DFT results

Formula  Symmetry  System  Functional  Remark  Result  experiment
TiNb₇  I4/mmm, tetragonal  (1 0 0) surface plane, 11.5-Å-thick slab  hybrid DFT (HSE06)  -  theoretical Eg 0.0 eV  bulk Nb0.875Ti0.125 (alloy, Im-3m): band gap = 0 eV (a metal, no gap)
EuRh₂Ge₂  I4/mmm, tetragonal  (1 0 0) surface plane, 8.2-Å-thick slab  DFT (PBEsol)  -  density of electronic states g(E) within roughly 0.2 eV on either side of the Fermi level 1.261 states/eV per atom; spin polarization ratio near the Fermi energy 67.58 %; largest local spin magnetic moment μ_spin 6.842 Bohr magnetons  -
Ag7Al  P4/mmm  neutral Al vacancy, 32-atom cell, Ag-rich  DFT (r2SCAN)  doubtful  defect formation energy 0.6 eV  -
Hf₃Sn₂Se₅Te₅  P1, triclinic  neutral native Se interstitial (Seᵢ), 30-atom supercell, elemental reference states  DFT (r2SCAN)  doubtful: it includes the strain energy of another functional's geometry  defect formation energy 0.8 eV  -
MgMnCu₂S₄  I4̄2m, tetragonal  (1 0 0) surface plane, 5.3-Å-thick slab  hybrid DFT (HSE06)  -  largest local spin magnetic moment μ_spin 3.928 Bohr magnetons  -
La₂Pd₂Zn  C2/m, monoclinic  -  DFT (r2SCAN)  -  density of electronic states g(E) within roughly 0.4 eV on either side of the Fermi level 0.712 states/eV per atom; GH 20.31 GPa; Hill-averaged Young's modulus 56.12 GPa; isotropic Poisson ratio (VRH) 0.381; polycrystalline longitudinal elastic wave velocity vl 3.624 km/s; speed of sound (shear waves, polycrystal) 1.587 km/s  -
Lu₅Tl₃  P6₃/mcm, hexagonal  neutral O interstitial defect (Oᵢ), 32-atom supercell  AM05  -  density of electronic states g(E) within roughly 0.4 eV on either side of the Fermi level 0.883 states/eV per atom  -
Zr₂Nb  P4/nmm, tetragonal  -  PET-OMat-S (machine-learned potential)  -  average volume per atom 22 Å3/atom  -
CrTa₂NbC₄  R3m, rhombohedral  Zr-on-Nb substitution (ZrNb), 1/4 substitution  DFT (PBEsol)  -  density of electronic states g(E) within roughly 0.4 eV on either side of the Fermi level 0.438 states/eV per atom; spin polarization ratio near the Fermi energy 20.17 %; total spin magnetic moment of the cell 6.278 Bohr magnetons; largest local spin magnetic moment μ_spin 1.553 Bohr magnetons  -
Hf₃Zr₂TaN₆  P3m1, trigonal  P-on-N substitution (PN) (site 1 of 6), x_P = 16.7%  DFT (r2SCAN)  -  lattice parameter along the a axis 3.175 angstrom; c lattice constant 17.17 angstrom; average distance from the impurity site to the 6 nearest atoms 2.569 angstrom; relative variation of the volume per atom 8.057 %  -
alpha-Ta₂C  P3̄m1, trigonal  Al-on-Ta substitution (AlTa), 1/18 substitution  hybrid DFT (HSE06)  -  density of electronic states g(E) within roughly 0.4 eV on either side of the Fermi level 0.188 states/eV per atom  -
TiAu₂  I4/mmm, tetragonal  (1 0 1) surface plane, 9.5-Å-thick slab  hybrid DFT (HSE06)  -  theoretical Eg 0.0 eV  -
Cs₃InF₄  R3m, rhombohedral  -  DFT (PBEsol)  -  ΔEf -2.4 eV atom⁻¹  -
V₃B₂  P4/mbm, tetragonal  -  DFT (r2SCAN)  -  density of electronic states g(E) within roughly 0.2 eV on either side of the Fermi level 0.331 states/eV per atom  -
Sr2FeMoO6  I4/m  (100) surface, 11.0 Å film  DFT (r2SCAN)  doubtful  mean nearest-neighbour distance 1.999 angstrom; film thickness (nucleus to nucleus) 11.00 angstrom; minimum atomic pair distance r_min 1.754 angstrom  -
B2 RuSi  -  Sc-on-Ru substitution (ScRu), 1/16 substitution  hybrid DFT (HSE06)  -  density of electronic states g(E) within roughly 0.4 eV on either side of the Fermi level 0.213 states/eV per atom  -